First-principles data

| compound | space group | functional | volume [Å³/atom] |
|---|---|---|---|
| CoNiSi4 | R-3m | r2SCAN meta-GGA | 12.6 |